{"formula": "orthorhombic ScHf2Rh2", "sg": "Cmcm", "xc": "r²SCAN", "interband ε_2 at 3 eV": 10, "interband ε_2 at 5 eV": 12}
{"formula": "rhombohedral Au2InSb", "sg": "R-3m", "xc": "r²SCAN", "interband ε_2 at 3 eV": 7.4, "interband ε_2 at 5 eV": 3.5}
{"formula": "orthorhombic CaMg2Al", "sg": "Cmcm", "xc": "r²SCAN", "interband ε_2 at 3 eV": 6.6, "interband ε_2 at 5 eV": 2.8}
{"formula": "monoclinic CaZnGe2", "sg": "P21/m", "xc": "r²SCAN", "interband ε_2 at 3 eV": 18, "interband ε_2 at 5 eV": 7.8}
{"formula": "Y3Zn11", "sg": "Immm", "xc": "r²SCAN", "interband ε_2 at 0.5 eV": 77, "interband ε_2 at 0.75 eV": 43, "interband ε_2 at 1 eV": 33, "interband ε_2 at 1.25 eV": 36, "interband ε_2 at 1.5 eV": 32, "interband ε_2 at 2 eV": 18}
{"formula": "tetragonal Ta3VRu2", "sg": "P4/mmm", "xc": "r²SCAN", "interband ε_2 at 3 eV": 22, "interband ε_2 at 5 eV": 15}
{"formula": "monoclinic RuIrSi2", "sg": "Cm", "xc": "r²SCAN", "interband ε_2 at 0.5 eV": 12, "interband ε_2 at 0.75 eV": 11, "interband ε_2 at 1 eV": 12, "interband ε_2 at 1.25 eV": 13, "interband ε_2 at 1.5 eV": 17, "interband ε_2 at 2 eV": 13}
{"formula": "Eu2O2(CN2)", "sg": "P-3m1", "xc": "r²SCAN", "interband ε_2 at 0.5 eV": 4.7, "interband ε_2 at 0.75 eV": 2.7, "interband ε_2 at 1 eV": 1.8, "interband ε_2 at 1.25 eV": 1.5, "interband ε_2 at 1.5 eV": 0.72, "interband ε_2 at 2 eV": 0.85}